{"formula": "Ir self-diffusion along the Σ3 (111)[1-10] symmetric tilt grain boundary in fcc Ir", "xc": "DFT (PBEsol)", "remark": "the same calculation in r2SCAN missed its lab check", "Em^vac along [1-10] for Ir [eV]": 2.35, "Em^vac along [11-2] for Ir [eV]": 2.35, "diffusion barrier of the Ir self-interstitial along [1-10] [eV]": 0.20, "diffusion barrier of the Ir self-interstitial along [11-2] [eV]": 0.20}